DFT results

PBE run on delta-AuSn (space group P63/mmc), (10-10) surface, 7.5 Å film finished: workfunction = 4.0 eV